Q: What does r²SCAN give for AuCu12Pd3 (P4/mmm)?
A: The interband contribution to ε2 at 0.5 eV is 34, the interband contribution to ε2 at 0.75 eV is 32, the interband contribution to ε2 at 1 eV is 33, the interband contribution to ε2 at 1.25 eV is 24, the interband contribution to ε2 at 1.5 eV is 20 and the interband contribution to ε2 at 2 eV is 14.

Q: What does r²SCAN give for Ga2Ca3Ge2 (Immm)?
A: The interband contribution to ε2 at 0.5 eV is 5.4, the interband contribution to ε2 at 0.75 eV is 4.7, the interband contribution to ε2 at 1 eV is 10, the interband contribution to ε2 at 1.25 eV is 13, the interband contribution to ε2 at 1.5 eV is 8.6 and the interband contribution to ε2 at 2 eV is 13.

Q: What does r²SCAN give for CuCoY2C (P4/mmm)?
A: The interband contribution to ε2 at 3 eV is 11 and the interband contribution to ε2 at 5 eV is 6.2.

Q: What does r²SCAN give for Zr5YN4 (C2/m)?
A: The interband contribution to ε2 at 3 eV is 9.4 and the interband contribution to ε2 at 5 eV is 5.7.

Q: What does r²SCAN give for In4Au4Sr3 (Immm)?
A: The interband contribution to ε2 at 0.5 eV is 86, the interband contribution to ε2 at 0.75 eV is 52, the interband contribution to ε2 at 1 eV is 32, the interband contribution to ε2 at 1.25 eV is 26, the interband contribution to ε2 at 1.5 eV is 17 and the interband contribution to ε2 at 2 eV is 14.

Task: estimate the r²SCAN result for PtY4Se3 (I4/mmm).
Answer: interband contribution to ε2 at 0.5 eV 45, interband contribution to ε2 at 0.75 eV 16, interband contribution to ε2 at 1 eV 11, interband contribution to ε2 at 1.25 eV 7.6, interband contribution to ε2 at 1.5 eV 7.3 and interband contribution to ε2 at 2 eV 7.0

Task: estimate the r²SCAN result for In2ZnAg3 (C2/c).
Answer: interband contribution to ε2 at 3 eV 8.7 and interband contribution to ε2 at 5 eV 2.3

Q: What does r²SCAN give for Y3Ru2Ga (P4/mmm)?
A: The interband contribution to ε2 at 3 eV is 13 and the interband contribution to ε2 at 5 eV is 8.7.

Task: estimate the r²SCAN result for Au4RhMg5 (P4/mmm).
Answer: interband contribution to ε2 at 0.5 eV 97, interband contribution to ε2 at 0.75 eV 67, interband contribution to ε2 at 1 eV 53, interband contribution to ε2 at 1.25 eV 32, interband contribution to ε2 at 1.5 eV 27 and interband contribution to ε2 at 2 eV 14

Task: estimate the r²SCAN result for DyPd2Ge (Pnma).
Answer: interband contribution to ε2 at 0.5 eV 45, interband contribution to ε2 at 0.75 eV 36, interband contribution to ε2 at 1 eV 28, interband contribution to ε2 at 1.25 eV 27, interband contribution to ε2 at 1.5 eV 26 and interband contribution to ε2 at 2 eV 23

Q: What does r2SCAN+rVV10 give for Hf4SrSe8 (R-3m)?
A: The interband contribution to ε2 at 0.5 eV is 3.8, the interband contribution to ε2 at 0.75 eV is 0.64, the interband contribution to ε2 at 1 eV is 0.21, the interband contribution to ε2 at 1.25 eV is 0.08, the interband contribution to ε2 at 1.5 eV is 0.04 and the interband contribution to ε2 at 2 eV is 0.48.

Task: estimate the r²SCAN result for GaCrRh2 (I4/mmm).
Answer: interband contribution to ε2 at 3 eV 16 and interband contribution to ε2 at 5 eV 8.9

Q: What does r²SCAN give for metallic rhodium (Cmcm)?
A: The interband contribution to ε2 at 0.5 eV is 222, the interband contribution to ε2 at 0.75 eV is 129, the interband contribution to ε2 at 1 eV is 95, the interband contribution to ε2 at 1.25 eV is 76, the interband contribution to ε2 at 1.5 eV is 62 and the interband contribution to ε2 at 2 eV is 37.

Task: estimate the r²SCAN result for Heusler Ir2MnAl (Fm-3m).
Answer: interband contribution to ε2 at 3 eV 20 and interband contribution to ε2 at 5 eV 11

Task: estimate the r2SCAN+rVV10 result for Bi3Pd2Sr2 (Cmcm).
Answer: interband contribution to ε2 at 0.5 eV 41, interband contribution to ε2 at 0.75 eV 42, interband contribution to ε2 at 1 eV 30, interband contribution to ε2 at 1.25 eV 30, interband contribution to ε2 at 1.5 eV 27 and interband contribution to ε2 at 2 eV 13

Task: estimate the r²SCAN result for Au6Ca2Ge (Fm-3m).
Answer: interband contribution to ε2 at 3 eV 4.0 and interband contribution to ε2 at 5 eV 4.5

Task: estimate the r²SCAN result for Ga2AuPd6 (Fmmm).
Answer: interband contribution to ε2 at 3 eV 9.3 and interband contribution to ε2 at 5 eV 5.7

Q: What does r²SCAN give for Al2Pd4HfLa (P-6m2)?
A: The interband contribution to ε2 at 3 eV is 13 and the interband contribution to ε2 at 5 eV is 8.3.

Q: What does r²SCAN give for Sc2YSe4 (Cmcm)?
A: The interband contribution to ε2 at 0.5 eV is 14, the interband contribution to ε2 at 0.75 eV is 12, the interband contribution to ε2 at 1 eV is 6.4, the interband contribution to ε2 at 1.25 eV is 4.5, the interband contribution to ε2 at 1.5 eV is 2.1 and the interband contribution to ε2 at 2 eV is 0.89.

Q: What does r²SCAN give for In3Au8 (C2/m)?
A: The interband contribution to ε2 at 0.5 eV is 82, the interband contribution to ε2 at 0.75 eV is 37, the interband contribution to ε2 at 1 eV is 35, the interband contribution to ε2 at 1.25 eV is 32, the interband contribution to ε2 at 1.5 eV is 23 and the interband contribution to ε2 at 2 eV is 13.

Task: estimate the r²SCAN result for AlGa2Ta (I-4m2).
Answer: interband contribution to ε2 at 3 eV 30 and interband contribution to ε2 at 5 eV 18

Task: estimate the r²SCAN result for ZnIrNiTi (F-43m).
Answer: interband contribution to ε2 at 0.5 eV 54, interband contribution to ε2 at 0.75 eV 40, interband contribution to ε2 at 1 eV 20, interband contribution to ε2 at 1.25 eV 21, interband contribution to ε2 at 1.5 eV 21 and interband contribution to ε2 at 2 eV 18

Q: What does r²SCAN give for Mn4Co3Ni (I4/mmm)?
A: The interband contribution to ε2 at 0.5 eV is 38, the interband contribution to ε2 at 0.75 eV is 28, the interband contribution to ε2 at 1 eV is 22, the interband contribution to ε2 at 1.25 eV is 17, the interband contribution to ε2 at 1.5 eV is 14 and the interband contribution to ε2 at 2 eV is 17.

Task: estimate the r²SCAN result for GaIrSc (Pnma).
Answer: interband contribution to ε2 at 0.5 eV 57, interband contribution to ε2 at 0.75 eV 52, interband contribution to ε2 at 1 eV 38, interband contribution to ε2 at 1.25 eV 29, interband contribution to ε2 at 1.5 eV 26 and interband contribution to ε2 at 2 eV 17

Q: What does r²SCAN give for platinum monosilicide (Cmcm)?
A: The interband contribution to ε2 at 3 eV is 16 and the interband contribution to ε2 at 5 eV is 11.

Q: What does r²SCAN give for AuPt2Ca3 (Cmmm)?
A: The interband contribution to ε2 at 0.5 eV is 17, the interband contribution to ε2 at 0.75 eV is 16, the interband contribution to ε2 at 1 eV is 21, the interband contribution to ε2 at 1.25 eV is 28, the interband contribution to ε2 at 1.5 eV is 35 and the interband contribution to ε2 at 2 eV is 14.

Task: estimate the r²SCAN result for Au5Sc4La (P4/mmm).
Answer: interband contribution to ε2 at 0.5 eV 106, interband contribution to ε2 at 0.75 eV 49, interband contribution to ε2 at 1 eV 21, interband contribution to ε2 at 1.25 eV 12, interband contribution to ε2 at 1.5 eV 9.0 and interband contribution to ε2 at 2 eV 8.5

Q: What does r²SCAN give for ordered W0.75Mo0.25 (P2/m)?
A: The interband contribution to ε2 at 3 eV is 22 and the interband contribution to ε2 at 5 eV is 24.

Task: estimate the r²SCAN result for SnCu4Sr2As3 (P-4m2).
Answer: interband contribution to ε2 at 3 eV 13 and interband contribution to ε2 at 5 eV 7.6

Task: estimate the r²SCAN result for ZrMo2Al4 (I4/mmm).
Answer: interband contribution to ε2 at 0.5 eV 80, interband contribution to ε2 at 0.75 eV 54, interband contribution to ε2 at 1 eV 35, interband contribution to ε2 at 1.25 eV 32, interband contribution to ε2 at 1.5 eV 26 and interband contribution to ε2 at 2 eV 17

Task: estimate the r²SCAN result for Nb2TiB2 (P4/mbm).
Answer: interband contribution to ε2 at 0.5 eV 63, interband contribution to ε2 at 0.75 eV 39, interband contribution to ε2 at 1 eV 27, interband contribution to ε2 at 1.25 eV 21, interband contribution to ε2 at 1.5 eV 18 and interband contribution to ε2 at 2 eV 26

Q: What does r²SCAN give for SnZn2IrBa (P4/mmm)?
A: The interband contribution to ε2 at 0.5 eV is 4.9, the interband contribution to ε2 at 0.75 eV is 7.4, the interband contribution to ε2 at 1 eV is 8.7, the interband contribution to ε2 at 1.25 eV is 9.8, the interband contribution to ε2 at 1.5 eV is 12 and the interband contribution to ε2 at 2 eV is 14.